Calculated properties

Calculations on ordered Sn0.5Ge0.25Si0.25 (Pmm2, #25) (+2% equibiaxial strain in (001)) with LDA (remark: without LO-TO splitting) yield a highest-frequency Γ mode without LO–TO splitting of 332 cm⁻¹.